Simulation summary

| crystal | symmetry | system | method | remark | result |
|---|---|---|---|---|---|
| Cu3AsS4 | I-42m | Mn substituting for As, 1 in 5 | DFT (r2SCAN) | - | density of states within about 0.4 eV of the Fermi energy 0.346 states/eV per atom; spin polarisation near the Fermi level 19.95 %; total magnetic moment per cell 2.269 μB; largest on-site spin moment 3.537 μB |
| MgCu₂SnSe₄ (1 1 0) | Pmn2₁, no. 31 | t_film = 10.6 Å | DFT (r2SCAN) | - | surface energy 0.3 J/m² |
| cubic In₂Ge₂O₇ | - | Ca dopant on an In site (Ca_In), substituted fraction x = 1/8 | r²SCAN+rVV10 | doubtful: it includes the strain energy of another functional's geometry | substitutional energy -1.6 eV |
| YIrSi (0 1 0) | Pnma, no. 62 | t_film = 8.4 Å | DFT (LDA) | - | density of states within about 0.2 eV of the Fermi energy 0.532 states/eV per atom |
| Sc₄Ru₂ZnGa (112̄0) | R3̄m, no. 166 | t_film = 9.1 Å | DFT-PBEsol | - | work function Φ 3.7 eV |
| Ba₂CaCu₂ZnO₆ | P4/mmm, no. 123 | neutral O vacancy (V_O) (5-fold site), 48 atoms per supercell | DFT (r2SCAN) | - | density of states within about 0.4 eV of the Fermi energy 0.124 states/eV per atom |
| Zn₂HgS₃ | P1, no. 1 | - | rVV10 | - | cell volume per atom 21 A^3/atom |
| TiO₂-II | - | Ir dopant on a Ti site (Ir_Ti), substituted fraction x = 1/8 | rev-vdW-DF2 | doubtful: it includes the strain energy of another functional's geometry | substitutional energy 7.9 eV |
| Na₂MgSnSe₄ (1 0 0) | I4̄, no. 82 | t_film = 17.2 Å | DFT-PBEsol | doubtful: the cells may differ in a second way, such as a distortion that only some of them made, so their differences needn't come from the stated change | surface energy 0.3 J/m² |
| Zr₁₀FeSb₅ | C2, no. 5 | neutral Sb vacancy (V_Sb) (next to 2 Fe and 8 Zr), 32 atoms per supercell | BEEF-vdW | doubtful | total magnetic moment per cell 2.424 μB |
| HfSnS4 | C2/m | neutral S interstitial, 36-atom cell, from the pure elements | rVV10 | - | defect formation enthalpy ΔHf 0.6 eV |
| SrPbTi2O6 | C2/m | neutral Ti-on-Sr antisite, 40-atom cell | DFT (r2SCAN) | - | total magnetic moment per cell 1.99 μB; largest on-site spin moment 0.520 μB |
| Ti₂NbSb (1 1 0) | P4/mmm, no. 123 | t_film = 4.9 Å | DFT-PBEsol | - | work function Φ 4.4 eV |
| Ti₄CuAl₃ (112̄0) | R3m, no. 160 | t_film = 5.7 Å | optB88-vdW | doubtful: the cells may differ in a second way, such as a distortion that only some of them made, so their differences needn't come from the stated change | density of states within about 0.2 eV of the Fermi energy 0.910 states/eV per atom |
| Mg₂InBi | P4/mmm, no. 123 | As dopant on a Bi site (As_Bi), substituted fraction x = 1/8 | PET-MAD-S 1.6 (machine-learned potential) | - | substitutional energy -0.2 eV |
| Pt5Cu7 | Cmmm | - | DFT (r2SCAN) | - | density of states within about 0.4 eV of the Fermi energy 0.597 states/eV per atom |